Simulation summary

When Ni on Hf's site in monoclinic HfO2 (P21/c) (charge -1, spin 1/2, about C1 symmetry, nucleus: O with 2 Hf at 2.01 to 2.08 Å and 1 Ni at 2.14 Å, 2.14 Å from the atom with the most spin) is calculated with r2SCAN on HSE06 geometries (remark: the ground state is unsure), the quadrupole coupling eQVzz/h of ¹⁷O is -2.45 MHz and the net spin on the atom (in its Voronoi cell) is 0.083 electrons.
When Sn on Ti's site in anatase TiO2 (I41/amd) (charge +1, spin 1/2, about C2v symmetry, nucleus: O with 2 Ti at 2.13 Å and 1 Sn at 2.19 Å, with the most spin) is calculated with r2SCAN on HSE06 geometries, the quadrupole coupling eQVzz/h of ¹⁷O is -11.8 MHz and the net spin on the atom (in its Voronoi cell) is 0.791 electrons.
When Hf-site Fe (Fe_{Hf}) in monoclinic HZO (HfZrO4) (No. 7) (polar orthorhombic phase, Hf and Zr in alternate (001) planes, charge 0, spin 3, about C1 symmetry, nucleus: O with 2 Zr at 2.02 to 2.15 Å and 1 Fe at 2.03 Å, 2.03 Å from the atom with the most spin) is calculated with DD-PBE0 on HSE06 geometries (remark: a lower, rearranged state exists; the sign means little, as η is near 1), the quadrupole coupling eQVzz/h of ¹⁷O is -2.06 MHz.
We ran r2SCAN on HSE06 geometries on a complex of Ga-site Sn and the Zn vacancy (Sn_{Ga}–V_{Zn}) in monoclinic IGZO (InGaZnO4) (No. 10) (Ga and Zn ordered in rows, charge 0, spin 1/2, about C1 symmetry, nucleus: O with 3 In at 2.20 to 2.22 Å, with the most spin) (remark: this charge is never the stable one) and found that its quadrupole coupling eQVzz/h of ¹⁷O is -10.0 MHz and its net spin on the atom (in its Voronoi cell) is 0.667 electrons.